Computed values

Q: What does HSE06@PBE give for a two-dimensional (2D) nanosheet of Bi2SeTe2 (R3m) (2 monolayers) (remark: doubtful)?
A: The ionization energy is 5.77 eV.

Task: estimate the DFT-LDA result for a (010) slab of P2Te3 (Pnma) (3.8 Å thick layer) (remark: doubtful: it includes the strain energy of another functional's geometry).
Answer: surface energy 0.23 J/m2

Q: What does r2SCAN+D3(BJ) give for PtSe3TeTi (Pm)?
A: The volume is 22.7 Å³/atom.

Task: estimate the PBE+D3(BJ) result for a two-dimensional (2D) nanosheet of BiSbTe3 (R-3m) (2 monolayers).
Answer: electron affinity 4.40 eV

Task: estimate the DFT (PBEsol) result for AlInSb2 (R3m).
Answer: volume 31.9 Å³/atom

Q: What does rev-vdW-DF2 give for Bi substituting for Te (site 1 of 2) in W4S3Se3Te2 (P3m1) (1 in 6) (remark: doubtful: the moment doesn't fit the electron count, so bands are partly filled on this k-mesh)?
A: The net spin moment of the cell is 0.590 μB and the largest spin moment on one atom is 0.087 μB.

Task: estimate the HSE06 hybrid DFT result for a (11-20) slab of ilmenite magnesium metastannate (10.7 Å thick layer).
Answer: electron affinity 5.05 eV

Q: What does PBE+D3(BJ) give for a neutral vacancy on the Sn sublattice (site 2 of 2) in CuO4Sn3 (Pmm2) (32 atoms/cell)?
A: The density of states within about 0.4 eV of the Fermi level is 0.229 states/eV per atom.